Simulation summary

crystal; case; functional; remark; mean Bader charge of La [e]; mean Bader charge of Hf [e]; mean Bader charge of Zr [e]; mean Bader charge of O [e]
tetragonal (P42/nmc) Hf0.5Zr0.5O2 with La on 6.25% of the cation sites and compensating vacancies on 1.56% of the O sites; clamped to the polar phase's (111) plane at +1% biaxial strain, in its own lowest orientation, one quasi-random Hf15Zr15La2O63 cell; r2SCAN+rVV10; the tetragonal cell is distorted, and is tetragonal only on average; 2.15; 2.73; 2.69; -1.36